Simulation summary

DFT (r2SCAN) predicts that the Ca-Au-In-Ga compound Ca$_2$Au$_2$InGa$_3$ (Cm) has an interband ε2 (3 eV) of 15 and an interband ε2 (5 eV) of 5.2.
DFT (r2SCAN) predicts that the Cu-Zn-Ga compound Cu$_2$Zn$_2$Ga (C2/m) has a mean Bader charge (Cu) of -0.14 e, a mean Bader charge (Zn) of 0.12 e and a mean Bader charge (Ga) of 0.04 e.
DFT (r2SCAN) predicts that Mg2IrIn (P63/mmc) has a computed band gap with spin-orbit coupling of 0.00 eV.
DFT (r2SCAN) gives the Sr-Ag-In compound Sr$_3$AgIn$_3$ (C2/m) a plasma frequency of 2.84 eV, a rms Fermi velocity of 3.77 ×10⁵ m/s, a resistivity times mean free path of 28.4 ×10⁻¹⁶ Ω m², a lowest plasma frequency of 1.55 eV, a highest plasma frequency of 4.29 eV and a resistivity times mean free path along best axis of 13.8 ×10⁻¹⁶ Ω m².
DFT (r2SCAN) gives Mg2Pd4In3 (P-3m1) a plasma frequency of 7.01 eV, a rms Fermi velocity of 9.94 ×10⁵ m/s, a resistivity times mean free path of 10.1 ×10⁻¹⁶ Ω m², a lowest plasma frequency of 6.44 eV, a highest plasma frequency of 7.28 eV and a resistivity times mean free path along best axis of 9.62 ×10⁻¹⁶ Ω m².
DFT (r2SCAN) gives the scandium iron silicide Sc$_3$FeSi$_3$ (Pnma) a states at the Fermi level per eV per atom of its element (Sc 3d) of 0.49, a states at the Fermi level per eV per atom of its element (Fe 3d) of 0.69 and a states at the Fermi level per eV per atom of its element (Si 3p) of 0.11.
DFT (r2SCAN) predicts that the strontium magnesium iridium oxide Sr$_2$MgIrO$_6$ (I4/m) has an electron mass (in the ab plane) of 0.65 m_e and an electron mass (along c) of 31 m_e.
DFT (r2SCAN) gives the gallium tin germanide GaSn$_2$Ge (I-42d) a field gradient Vzz (Ga) of 1.79 ×10²¹ V/m², a field gradient's asymmetry (Ga) of 0.00, a quadrupole coupling size (Ga) of 7.41 MHz, a highest NQR line (Ga) of 3.71 MHz, a field gradient Vzz (Sn) of 4.53 ×10²¹ V/m² and a field gradient's asymmetry (Sn) of 0.44.
r²SCAN+rVV10 predicts that Cs3Pb2US6 (C2/m) has a volume of 30.7 Å³ per atom.
DFT (r2SCAN) predicts that the Fe-Ni-Ag compound Fe$_2$Ni$_9$Ag (P4/mmm) has a states at the Fermi level per eV per atom of its element (Fe 3d) of 0.28, a states at the Fermi level per eV per atom of its element (Ni 3d) of 0.63 and a states at the Fermi level per eV per atom of its element (Ag 4d) of 0.17.
DFT (r2SCAN) gives the strontium rhodium plutonium oxide SrRhPuO$_6$ (P-31c) a sizes of spin moments (with spin-orbit coupling, Pu) of 1.19 μB.
r²SCAN+rVV10 predicts that Ag$_2$Te$_2$Se$_3$ (P-1) has an electrons per atom (filled shells, Se 4p) of 4.5 and a band centre from the Fermi level (filled shells, Se 4p) of -3.58 eV.